1. ZrHfSb in C2/c: MACE-MPA-0 (machine-learned potential) S-wave velocity of the polycrystalline material 1.984 km s⁻¹, θD from the mean sound velocity 236.0 K
2. Cu2Al2Se3S in C2: SevenNet-0 (machine-learned potential) S-wave velocity of the polycrystalline material 2.374 km s⁻¹, θD from the mean sound velocity 286.2 K
3. ordered GaP₀.₂As₀.₄Sb₀.₄ in Imm2: DFT (PBEsol) S-wave velocity of the polycrystalline material 2.715 km s⁻¹, θD from the mean sound velocity 309.7 K
4. ordered Mg₀.₅Cd₀.₂₅Zn₀.₂₅S in Cm: HSE06 hybrid DFT S-wave velocity of the polycrystalline material 2.616 km s⁻¹, θD from the mean sound velocity 309.0 K
5. Tl₂CaBr₄ in C2/m: r2SCAN meta-GGA S-wave velocity of the polycrystalline material 1.237 km s⁻¹, θD from the mean sound velocity 125.2 K
6. BiAg₂NaBr₃Cl₃ in P1: PET-OMat-S (machine-learned potential) S-wave velocity of the polycrystalline material 1.116 km s⁻¹, θD from the mean sound velocity 120.7 K
7. Sn2SiGe2 in Cm: DFT (PBEsol) S-wave velocity of the polycrystalline material 2.585 km s⁻¹, θD from the mean sound velocity 286.4 K
8. ordered Zn₀.₇₅Cd₀.₂₅O in P4̄3m: DFT (PBEsol) S-wave velocity of the polycrystalline material 2.283 km s⁻¹, θD from the mean sound velocity 328.2 K
9. SnInAgTe₂Se₂ in P1: DFT (PBEsol) S-wave velocity of the polycrystalline material 1.565 km s⁻¹, θD from the mean sound velocity 166.7 K, harmonic average of the effective mass of holes over crystal directions 0.124 m0
10. Ta3NbCr8 in P-4m2: PET-OMat-S (machine-learned potential) S-wave velocity of the polycrystalline material 2.600 km s⁻¹, θD from the mean sound velocity 362.8 K
11. ordered Cs₀.₅Rb₁.₅KTlTe₂ in Pm: DFT (PBEsol) S-wave velocity of the polycrystalline material 0.971 km s⁻¹, θD from the mean sound velocity 91.29 K
12. ordered ZrSe₀.₅S₀.₅ in Imma: PET-OMAD-S (machine-learned potential) S-wave velocity of the polycrystalline material 2.633 km s⁻¹, θD from the mean sound velocity 331.3 K
13. ordered Sr₁.₅Ca₀.₅HgGe in P4̄m2: DFT (PBEsol) S-wave velocity of the polycrystalline material 2.117 km s⁻¹, θD from the mean sound velocity 230.6 K
14. Ti₄Hf₂C₃N in C2: PET-OMat-S (machine-learned potential) S-wave velocity of the polycrystalline material 3.921 km s⁻¹, θD from the mean sound velocity 548.4 K
15. CdMgSeTe in I212121: DFT (PBEsol) S-wave velocity of the polycrystalline material 1.705 km s⁻¹, θD from the mean sound velocity 183.3 K
16. Ag₂PtPdSr₂Ge₄ in C222: MACE-MPA-0 (machine-learned potential) S-wave velocity of the polycrystalline material 1.797 km s⁻¹, θD from the mean sound velocity 217.1 K
17. TlZnInI2Br4 in C2: rev-vdW-DF2 S-wave velocity of the polycrystalline material 1.075 km s⁻¹, θD from the mean sound velocity 109.9 K
18. Zn₃Cd₂MgTe₆ in Pmm2: DFT (PBEsol) S-wave velocity of the polycrystalline material 1.784 km s⁻¹, θD from the mean sound velocity 190.0 K
19. ordered Ta₀.₅Nb₁.₅Ru in Amm2: MACE-MPA-0 (machine-learned potential) S-wave velocity of the polycrystalline material 2.370 km s⁻¹, θD from the mean sound velocity 312.2 K
20. Pb₃AlHf₈ in P422: PET-OMat-S (machine-learned potential) S-wave velocity of the polycrystalline material 2.252 km s⁻¹, θD from the mean sound velocity 261.9 K
21. Cd₂Mg₄TeSe₅ in P1: SevenNet-0 (machine-learned potential) S-wave velocity of the polycrystalline material 1.949 km s⁻¹, θD from the mean sound velocity 212.2 K
22. CaKI₂Br in P1: DFT (PBEsol) S-wave velocity of the polycrystalline material 1.113 km s⁻¹, θD from the mean sound velocity 108.5 K
23. Sr2Pd2SbAs in C2/m: PET-OMAD-S (machine-learned potential) S-wave velocity of the polycrystalline material 1.835 km s⁻¹, θD from the mean sound velocity 210.3 K
24. AuK₃SeS in R3c: PET-OMAD-S (machine-learned potential) S-wave velocity of the polycrystalline material 1.525 km s⁻¹, θD from the mean sound velocity 159.2 K
25. Mg3ZnGe4As8 in P1: PET-OMat-S (machine-learned potential) S-wave velocity of the polycrystalline material 2.521 km s⁻¹, θD from the mean sound velocity 285.6 K
26. Ni₂CuSi in P4/mmm: DFT (PBEsol) S-wave velocity of the polycrystalline material 3.390 km s⁻¹, θD from the mean sound velocity 512.6 K
27. Ta3Mo3Pt2 in R32: EAM (force field) S-wave velocity of the polycrystalline material 2.338 km s⁻¹, θD from the mean sound velocity 304.5 K
28. GaInZnTe₂Se₂ in C2: PBE0 S-wave velocity of the polycrystalline material 1.909 km s⁻¹, θD from the mean sound velocity 204.8 K
29. Al₅Ga₂Sb₇ in R3m: DFT (PBEsol) S-wave velocity of the polycrystalline material 2.538 km s⁻¹, θD from the mean sound velocity 273.6 K
30. FrRb2I2Br in Cm: DFT (PBEsol) S-wave velocity of the polycrystalline material 1.126 km s⁻¹, θD from the mean sound velocity 102.5 K
31. In₆P₅As in P4̄m2: DFT (PBEsol) S-wave velocity of the polycrystalline material 2.521 km s⁻¹, θD from the mean sound velocity 283.4 K
32. ordered ZnS₀.₆Te₀.₄ in C2: DFT (PBEsol) S-wave velocity of the polycrystalline material 2.429 km s⁻¹, θD from the mean sound velocity 286.9 K